DFT results

tetragonal NaY$_{3}$Sc$_{4}$Si$_{3}$Te (P4/nmm); r²SCAN (remark: the magnetic order is undecided); magnetic moment per atom 0.08 μB per atom
B1 ZrC; r²SCAN+rVV10; magnetic moment per atom 0.00 μB per atom
PdAg2S (Cmcm); r²SCAN; magnetic moment per atom 0.00 μB per atom
trigonal Pt$_{2}$AuSn$_{2}$Te$_{2}$ (P$\bar{3}$m1); r²SCAN; magnetic moment per atom 0.00 μB per atom
trigonal InSiS$_{3}$ (P$\bar{3}$1m); optB86b-vdW; magnetic moment per atom 0.00 μB per atom
tetragonal TiGaSb (P4/nmm); r²SCAN (remark: the magnetic order is undecided); magnetic moment per atom 0.00 μB per atom
Sr3Ru2O9 (R-3m); r²SCAN; magnetic moment per atom 0.00 μB per atom
InAl2AsP2 (Cmc21); r²SCAN+rVV10; magnetic moment per atom 0.00 μB per atom
wurtzite LiBr; r²SCAN+rVV10; magnetic moment per atom 0.00 μB per atom
HfNiH3 (R-3c); r²SCAN; magnetic moment per atom 0.00 μB per atom
anti-ThCr2Si2-type Gd$_{2}$BiO$_{2}$; r²SCAN+rVV10; magnetic moment per atom 0.00 μB per atom
orthorhombic Cs$_{2}$SrTaO$_{4}$F (Cmcm); r²SCAN; magnetic moment per atom 0.00 μB per atom
rhombohedral RbBa$_{3}$NbO$_{6}$ (R$\bar{3}$c); r²SCAN; magnetic moment per atom 0.00 μB per atom
Ni2Fe3Te4 (C2/m); r²SCAN (remark: the magnetic order is undecided); magnetic moment per atom 0.00 μB per atom
Zr7As8 (Fm-3m); r²SCAN+rVV10; magnetic moment per atom 0.00 μB per atom
rhombohedral CdIn$_{31}$P$_{31}$Te (R3m); r²SCAN+rVV10; magnetic moment per atom 0.00 μB per atom
monoclinic Si$_{17}$O$_{6}$N$_{14}$ (P2$_{1}$); r²SCAN; magnetic moment per atom 0.00 μB per atom
orthorhombic NbO(PO$_{4}$) (P2$_{1}$2$_{1}$2$_{1}$); r²SCAN+rVV10; magnetic moment per atom 0.00 μB per atom
CsCa3O (Amm2); r²SCAN; magnetic moment per atom 0.00 μB per atom
trigonal Ba$_{2}$SrBeO$_{4}$ (P$\bar{3}$c1); r²SCAN+rVV10; magnetic moment per atom 0.00 μB per atom
rhombohedral HgIn$_{2}$Se$_{3}$S (R$\bar{3}$m); r²SCAN+rVV10; magnetic moment per atom 0.00 μB per atom
trigonal Sr$_{2}$Ni (P$\bar{3}$m1); r²SCAN+rVV10; magnetic moment per atom 0.00 μB per atom
monoclinic BeSi$_{34}$B$_{2}$C$_{36}$ (Cm); r²SCAN; magnetic moment per atom 0.00 μB per atom
orthorhombic Ni$_{24}$Ru$_{3}$OsZn$_{4}$ (Amm2); r²SCAN; magnetic moment per atom 0.53 μB per atom
Mn2AuTe6 (Pbca); r²SCAN; magnetic moment per atom 0.00 μB per atom
monoclinic CsLiNi$_{12}$Sb$_{2}$O$_{18}$ (C2/m); r²SCAN+U; magnetic moment per atom 0.00 μB per atom
triclinic GdAg$_{7}$NbV$_{7}$O$_{8}$F$_{32}$ (P1); r²SCANh (remark: the magnetic order is undecided); magnetic moment per atom 0.16 μB per atom
tetragonal Ba$_{2}$Sc$_{8}$Ni$_{7}$Sb$_{8}$S$_{2}$ (P$\bar{4}$m2); PBEsol; magnetic moment per atom 0.00 μB per atom
rhombohedral W$_{2}$Ni$_{3}$Si (R$\bar{3}$m); r²SCAN; magnetic moment per atom 0.21 μB per atom
hexagonal InAlO$_{3}$ (P6$_{3}$/mmc); HSE06; magnetic moment per atom 0.00 μB per atom
ilmenite-type MgGeO$_{3}$ (R$\bar{3}$); HSE06+D3; magnetic moment per atom 0.00 μB per atom
trigonal Li$_{2}$Nb$_{3}$O$_{6}$ (P$\bar{3}$1m); r²SCAN; magnetic moment per atom 0.00 μB per atom